Task: estimate the rev-vdW-DF2 result for the band of the O-H stretch of OH bonded to Hf and Ta (one mode per cell) at the reacting site after the step Ta-O-H* + HfCl4 → Ta-O-HfCl3* + HCl (earlier: TaCl5 binds at O-H and loses Cl as HCl, then H2O replaces the grafted group's Cl with OH, releasing HCl (four times)) on α-cristobalite SiO$_2$(101) surface with 4.9 single silanol groups per nm² (1.6 nm² cell) (remark: the product may have lower forms).
Answer: ⟨d⟩ of the stretching bonds 0.972 angstrom

Task: estimate the r2SCAN+rVV10 result for the band of the antisymmetric Hf-O stretch of OH bonded to two Hf (mixed with the bend of OH bonded to two Hf; symmetric Hf-O stretch of OH bonded to two Hf; 2 modes per cell) at the reacting site after the step O-H* + O-HfCl3* → (O)2HfCl2* + HCl (earlier: HfCl4 binds at O-H and loses Cl as HCl) on a-HfO$_2$ surface at a coverage of 6.7 OH/nm² (1.2 nm² cell) (remark: one small patch, and a learned potential made the glass; the product may have lower forms).
Answer: ⟨d⟩ of the stretching bonds 2.118 angstrom and Cartesian force constant of the bonded pair projected onto the bond axis 6.7 eV/Å²